formula & case & theory & remark & result \\
\hline
wurtzite AlN & pair made of an Al vacancy and Ga replacing Al (VAl–GaAl), charge 0, spin 3/2, about Cs symmetry, nucleus: Al with 4 N at 1.87 to 1.89 Å, 1.88 Å from the atom with the most spin, mean of 2 alike & HSE06 & the isotropic part lacks core polarization & isotropic ²⁷Al hyperfine coupling a -7.39 MHz; axial ²⁷Al hyperfine coupling b (A∥ = a + 2b) 0.45 MHz \\
single Br atom inserted into amorphous Ru$_{50}$Ta$_{50}$ & in the deepest energy well of each simulation box, averaged over boxes & r2SCAN & a most stable site has a host atom moved to another place, and a lower one may have been missed; a learned potential made the glass & distance from Br to the nearest host atom 2.47 Å; coordination number of Br 7 \\
Pb adatom on suspended graphene with a double vacancy in which 4 of the edge carbons are substituted by O & - & r2SCAN+rVV10 & this method missed its lab check; the highest hop lies on one face, not in the crossing & energy relative to the free atom (at the transition state for passing through) 1.11 eV; energy relative to bulk Pb (at the transition state for passing through) 4.21 eV; energy relative to an adatom on the pristine sheet (at the transition state for passing through) 1.58 eV \\
diamond cubic Si & pair made of a substitutional Pt dopant and a substitutional Al dopant (PtSi–AlSi), lowest-energy configuration for each charge state & HSE06 & - & transition level above the valence band top at a hydrostatic volume change of -1.5% (+1/0) 0.352 eV; transition level above the valence band top at a hydrostatic volume change of +1.5% (+1/0) 0.357 eV; transition level above the valence band top at -2% biaxial strain in the (001) plane in the most favourable orientation (+1/0) 0.171 eV; transition level above the valence band top at +2% biaxial strain in the (001) plane in the most favourable orientation (+1/0) 0.123 eV; transition level above the valence band top at -1% strain under uniaxial stress along [110] in the most favourable orientation (+1/0) 0.253 eV; transition level above the valence band top at +1% strain under uniaxial stress along [110] in the most favourable orientation (+1/0) 0.255 eV \\